First-principles data

Crystal; Space group; Case; Theory; Result
Zr3Co8In intermetallic; P3m1, #156; -; DFT-r2SCAN; "ρ 8.54 g cm⁻³; energy above the convex hull of competing phases 53 meV atom⁻¹; E_coh 4.96 eV per atom; total DOS at the Fermi energy 0.96 per eV per atom"
CuBe2GaTe4; I-42m; -; the study of doping limits (r2SCAN, against HSE06's band edges); "n-type doping limit below the CBM 0.75 eV; lowest Fermi level attainable by p-type doping, referenced to the VBM 0.01 eV; lower of the n-type and p-type doping limits 0.01 eV"
In7SbSi8O28; C2; -; DD-RSH-CAM with spin-orbit coupling; calculated Eg 4.84 eV
Cd5OS4; I-4m2, #119; -; DFT-r2SCAN; "ρ 5.07 g cm⁻³; energy above the convex hull of competing phases 48 meV atom⁻¹; E_coh 2.85 eV per atom"
Th5CSb3; P63/mcm, #193; -; DFT-r2SCAN; "ρ 10.50 g cm⁻³; energy above the convex hull of competing phases -71 meV atom⁻¹; E_coh 5.91 eV per atom; total DOS at the Fermi energy 0.56 per eV per atom"
K2Pd3S4; Fddd; (001) surface; DFT-r2SCAN; surface energy γ 0.12 J m-2
LiTlTe2; I-42d; -; DFT-HSE06; calculated smallest direct band-gap energy Eg,dir 1.43 eV
NbZn15Sn16As24N8; P1, #1; -; DFT-r2SCAN; "shear modulus μ 37 GPa; Young's modulus 94 GPa"